First-principles data

YAgS₂ [P3m1] by DFT-HSE06 → ΔH_f -1.56 eV per atom
HfNiAuAl [P3̄m1] by DFT-HSE06 (remark: doubtful: it includes the strain energy of another functional's geometry) → ΔH_f -0.62 eV per atom
ZrTe₅ [Cmcm] by DFT (LDA) (remark: doubtful: it includes the strain energy of another functional's geometry) → ΔH_f -0.47 eV per atom
orthorhombic PbZrO₃ by optB86b-vdW (remark: doubtful: it includes the strain energy of another functional's geometry) → ΔH_f -2.72 eV per atom
Ti3TaMo8 [Immm] by DFT-HSE06 (remark: doubtful: it includes the strain energy of another functional's geometry) → ΔH_f -0.15 eV per atom
Hf₄RhCu [P4/mmm] by WC (remark: doubtful: it includes the strain energy of another functional's geometry) → ΔH_f -0.38 eV per atom
TaMo₃SeS₅Te₂ [Cm] by rVV10 → ΔH_f -0.75 eV per atom
Co₈Fe₄SiGe₃ [Pm3̄m] by DFT-r2SCAN → ΔH_f -0.19 eV per atom
CrGe₂F₆ [P1̄] by r2SCAN+rVV10 → ΔH_f -2.36 eV per atom
Cd₄S₃Se [Cm] by DFT-r2SCAN → ΔH_f -0.78 eV per atom
PtPdGe₂ [Pmn2₁] by DFT (LDA) (remark: doubtful: it includes the strain energy of another functional's geometry) → ΔH_f -0.51 eV per atom
MnRhCoSi [F-43m] by DFT-PBEsol → ΔH_f -0.48 eV per atom
VW₂Ge₃Si₃ [I4mm] by DFT-HSE06 (remark: doubtful: it includes the strain energy of another functional's geometry) → ΔH_f -0.18 eV per atom
Cs₂Pt₃Te₄ [Fmmm] by DFT-PBEsol → ΔH_f -0.60 eV per atom
CoPt₃Ni₃ [Imm2] by DFT-PBEsol → ΔH_f -0.04 eV per atom
InAlGa2As2Sb2 [Cm] by PET-OMat-S (machine-learned potential) → ΔH_f -0.20 eV per atom
RbBe₂F₅ [C2] by r2SCAN+D3(BJ) → ΔH_f -3.44 eV per atom
Sr₃Ca₃HfO₈ [C2/m] by DFT-r2SCAN → ΔH_f -3.28 eV per atom
InAl4Sb5 [I-4m2] by PET-MAD-S 1.6 (machine-learned potential) → ΔH_f -0.25 eV per atom
InSnSe₃ [P3̄1m], 2D form, 1-layer slab by r2SCAN+D3(BJ) → ΔH_f -0.42 eV per atom
Ni₂Ge [P6̄2m] by DFT-PBEsol → ΔH_f -0.35 eV per atom; vs lab value: Ni2Ge (Pnma): formation enthalpy -26.3 kcal/mol (298 K)
Cu₈Si₃Ge [I4mm] by DFT-HSE06 (remark: doubtful: it includes the strain energy of another functional's geometry) → ΔH_f 0.08 eV per atom
Ag₂Ga₂SSe₃ [P1] by DFT-HSE06 (remark: doubtful: it includes the strain energy of another functional's geometry) → ΔH_f -0.43 eV per atom
RuIr [P-6m2] by SevenNet-0 (machine-learned potential) → ΔH_f 0.04 eV per atom
TaPtS₂Se₂ [Cm] by rVV10 → ΔH_f -0.62 eV per atom
Hf2ZnC [P63/mmc] by DFT (LDA) (remark: doubtful: it includes the strain energy of another functional's geometry) → ΔH_f -0.55 eV per atom
Sr₆Hg₄SnGe₃ [C2] by PET-MAD-S 1.6 (machine-learned potential) → ΔH_f -0.59 eV per atom
Ag₂RhCl₆ [R3̄] by HSE06+D3(BJ) (remark: doubtful: it includes the strain energy of another functional's geometry) → ΔH_f -0.61 eV per atom
Zr₂WSi₂ [P4/mbm] by OFR2 → ΔH_f -0.74 eV per atom
ZrSSe [Cm] by BEEF-vdW (remark: doubtful: it includes the strain energy of another functional's geometry) → ΔH_f -1.47 eV per atom
Au₂Cu [I4/mmm] by DFT (LDA) (remark: doubtful: it includes the strain energy of another functional's geometry) → ΔH_f -0.02 eV per atom
CoPt₂Ni [R3̄m] by MACE-MPA-0 (machine-learned potential) → ΔH_f -0.05 eV per atom